With r2SCAN+rVV10, we obtain for orthorhombic Cs$_{4}$Br$_{3}$Cl (space group Cmmm) a hole mass (along c) of 5.0 m_e, a hole mass (along b) of 6.0 m_e and a hole mass (along a) of 6.3 m_e.
Calculations on tetragonal CoPdSi (space group P4/nmm) with r²SCAN yield a density of 8.55 g/cm³.
With r²SCAN, we obtain for tetragonal K$_{7}$Au$_{3}$O$_{2}$ (space group I4/mmm) an electron density of states mass of 1.9 m_e, an effective density of conduction states at 300 K of 6.6e+19 per cm³, a distance to the next conduction band of 0.25 eV, a hole mass of 2.3 m_e, a hole density of states mass of 8.0 m_e and an effective density of valence states at 300 K of 5.7e+20 per cm³.
With r²SCAN, we obtain for cubic TiTaCrRh (space group F$\bar{4}$3m) a mean Bader charge (Ti) of 1.35 e, a mean Bader charge (Ta) of 0.76 e, a mean Bader charge (Cr) of -0.31 e and a mean Bader charge (Rh) of -1.81 e.
With r2SCAN+rVV10, we obtain for the 121Sb Mössbauer spectrum of monoclinic Y$_{6}$Bi$_{3}$Sb$_{2}$Te (space group C2/m) an isomer shift against InSb (Sb) of 1.59 mm/s, a quadrupole coupling (Sb) of 0.43 mm/s, a field gradient Vzz (Sb) of -0.99 ×10²¹ V/m² and a field gradient's asymmetry (Sb) of 0.70.
Calculations on orthorhombic (H$_{3}$O)HSO$_{4}$ (space group P2$_{1}$2$_{1}$2$_{1}$) with r2SCAN+rVV10 yield a mean electron effective mass of 0.52 m_e.
Calculations on orthorhombic YReB$_{4}$ (space group Pbam) with r²SCAN yield a mean Bader basin volume (Y) of 12.6 Å³, a mean Bader basin volume (Re) of 14.8 Å³ and a mean Bader basin volume (B) of 8.7 Å³.
Calculations on hexagonal ScCo$_{3}$Si$_{2}$ (space group P6/mmm) with r²SCAN yield a plasma frequency of 4.15 eV, a rms Fermi velocity of 4.73 ×10⁵ m/s, a resistivity times mean free path of 14.9 ×10⁻¹⁶ Ω m², a lowest plasma frequency of 2.52 eV, a highest plasma frequency of 6.25 eV and a resistivity times mean free path along best axis of 7.16 ×10⁻¹⁶ Ω m².
Calculations on orthorhombic PbCu$_{2}$(SeO$_{3}$)$_{2}$Br$_{2}$ (space group Cmcm) with r2SCAN+U yield a formation energy of -0.9 eV/atom.
Calculations on orthorhombic Ni$_{2}$IrB (space group Cmcm) with r²SCAN yield a plasma frequency of 3.93 eV, a rms Fermi velocity of 2.80 ×10⁵ m/s, a resistivity times mean free path of 10.1 ×10⁻¹⁶ Ω m², a lowest plasma frequency of 3.60 eV, a highest plasma frequency of 4.24 eV and a resistivity times mean free path along best axis of 8.97 ×10⁻¹⁶ Ω m².
With r²SCAN, we obtain for orthorhombic YPbSn (space group Cmcm) an interband ε2 (3 eV) of 12 and an interband ε2 (5 eV) of 6.6.
Calculations on triclinic Ag$_{3}$Ga$_{2}$Al$_{4}$ (space group P$\bar{1}$) with r²SCAN yield a plasma frequency of 7.68 eV, a rms Fermi velocity of 11.1 ×10⁵ m/s, a resistivity times mean free path of 9.75 ×10⁻¹⁶ Ω m², a lowest plasma frequency of 7.06 eV, a highest plasma frequency of 8.18 eV and a resistivity times mean free path along best axis of 8.91 ×10⁻¹⁶ Ω m².
Calculations on hexagonal Ba$_{2}$Au$_{2}$SnP (space group P$\bar{6}$m2) with r²SCAN yield a field gradient Vzz (Ba) of -3.82 ×10²¹ V/m², a field gradient's asymmetry (Ba) of 0.00, a quadrupole coupling size (Ba) of 21.8 MHz, a highest NQR line (Ba) of 10.9 MHz, a field gradient Vzz (Sn) of -10.2 ×10²¹ V/m² and a field gradient's asymmetry (Sn) of 0.00.
With r²SCAN, we obtain for tetragonal Sr$_{2}$BeSi$_{2}$O$_{7}$ (space group P$\bar{4}$2$_{1}$m) a mean electron effective mass of 0.47 m_e.
With r2SCAN+rVV10, we obtain for Ca2N (space group R-3m) an elastic constant (C11) of 109 GPa, an elastic constant (C12) of 29.7 GPa, an elastic constant (C13) of 5.9 GPa, an elastic constant (C33) of 59.4 GPa, an elastic constant (C44) of 3.5 GPa and an elastic constant (C14) of -1.3 GPa.
Calculations on RbNaOsCl6 (space group C2) with r2SCAN+rVV10 yield an energy above hull of 75 meV/atom, a cohesive energy of 3.40 eV/atom, a density of 3.17 g/cm³ and a formation energy with spin-orbit coupling of -1.366 eV/atom.
Calculations on triclinic SmCuW$_{2}$O$_{8}$ (space group P$\bar{1}$) with r²SCAN yield a hole mass (at 22° from [110]) of 2.3 m_e and a hole mass (at 22° from a) of 5.4 m_e.
With r²SCAN, we obtain for monoclinic Na$_{2}$Li$_{2}$PbO$_{4}$ (space group C2/m) a nearest neighbours (Li–O) of 1.91 Å, a nearest neighbours (Pb–O) of 2.14 Å and a nearest neighbours (Na–O) of 2.38 Å.
Calculations on orthorhombic SrMgZn$_{2}$F$_{8}$ (space group Cmmm) with r²SCAN yield an electrons per atom (filled shells, Zn 3d) of 10, a band centre from the valence band top (filled shells, Zn 3d) of -2.64 eV, an electrons per atom (filled shells, F 2p) of 5.8 and a band centre from the valence band top (filled shells, F 2p) of -2.03 eV.
With r²SCAN, we obtain for hexagonal La$_{3}$NiGa$_{3}$Sn$_{2}$ (space group P$\bar{6}$2m) a states at the Fermi level per eV per atom of its element (La 5d) of 0.73, a states at the Fermi level per eV per atom of its element (La 4f) of 0.069, a states at the Fermi level per eV per atom of its element (Ni 3d) of 0.94, a states at the Fermi level per eV per atom of its element (Ga 4s) of 0.073, a states at the Fermi level per eV per atom of its element (Ga 4p) of 0.27 and a states at the Fermi level per eV per atom of its element (Sn 5s) of 0.020.
Calculations on tetragonal Mg$_{6}$Pd$_{2}$Au (space group P4$_{2}$/mnm) with r²SCAN yield a formation energy of -0.5 eV/atom.
Calculations on rhombohedral BaZnF$_{6}$ (space group R$\bar{3}$m) with r2SCAN shifted to the HSE06 gap yield a refractive index at long wavelengths of 2.10, an electronic permittivity of 4.39, a refractive index at 589 nm of 2.87, a birefringence at long wavelengths of 0.111, a birefringence at 589 nm of 0.328 and an onset of direct absorption at 1 per μm of 2.01 eV.
Calculations on BaMgPdSn2 (space group I-4m2) with r²SCAN yield an absorption of a small sphere in water (400 to 700 nm) of 20 μm²/μm³ and an absorption of a small sphere in water (700 to 1350 nm) of 10 μm²/μm³.
Calculations on rhombohedral SrCaZn$_{2}$ (space group R3m) with r²SCAN (remark: metallic, and in good metals electrons carry most of the heat) yield a bulk over shear modulus of 2.11, a longitudinal sound speed of 3.27 km/s, a transverse sound speed of 1.76 km/s, a mean sound speed of 1.97 km/s, a Debye temperature of 185 K and a minimum lattice thermal conductivity of 0.38 W/(m K).
With r²SCAN, we obtain for AgGaTe3 (space group C2/c) a r2SCAN gap without the coupling of 0.11 eV.
Calculations on triclinic C$_{12}$H$_{11}$N$_{3}$O$_{3}$ (space group P$\bar{1}$) with r2SCAN+rVV10 yield an electron mass (at 5° from b) of 3.3 m_e, an electron mass (at 15° from c) of 12 m_e and an electron mass (at 16° from the normal to the bc plane) of 23 m_e.
Calculations on hexagonal TiVCAs (space group P$\bar{6}$m2) with r²SCAN yield an electrons per atom (filled shells, Ti 3d) of 2.9, a band centre from the Fermi level (filled shells, Ti 3d) of -2.77 eV, an electrons per atom (filled shells, V 3d) of 3.9, a band centre from the Fermi level (filled shells, V 3d) of -2.63 eV, an electrons per atom (filled shells, C 2p) of 3.4 and a band centre from the Fermi level (filled shells, C 2p) of -3.88 eV.
Calculations on orthorhombic Y$_{2}$Ag (space group Cmcm) with r²SCAN yield a resistivity times mean free path along worst axis of 31.5 ×10⁻¹⁶ Ω m².
Calculations on tetragonal In$_{2}$Sn$_{2}$Bi (space group I4/mmm) with r2SCAN+rVV10 yield a unscreened plasma energy of free electrons of 8.22 eV, a least unscreened plasma energy over polarisations of 6.85 eV, a lowest plasmon of 12.17 eV, a plasmonic quality −ε1/ε2 at 633 nm of 0.91, a sunlight absorbed by an opaque piece of 16 % and a daylight through a 10 nm film of 9 %.
With r2SCAN+rVV10, we obtain for rhombohedral Y$_{8}$C$_{3}$O (space group R$\bar{3}$m) an interband ε2 (0.5 eV) of 26, an interband ε2 (0.75 eV) of 10, an interband ε2 (1 eV) of 15, an interband ε2 (1.25 eV) of 17, an interband ε2 (1.5 eV) of 12 and an interband ε2 (2 eV) of 7.8.
Calculations on tetragonal Mn2 Si2 Y1 (space group I4/mmm, no. 139) with r²SCAN yield a field gradient Vzz (Si) of 1.93 ×10²¹ V/m² and a field gradient's asymmetry (Si) of 0.00.
With r²SCAN, we obtain for hexagonal Eu$_{7}$Au$_{3}$ (space group P6$_{3}$mc) a states at the Fermi level of 1.09 per eV per atom.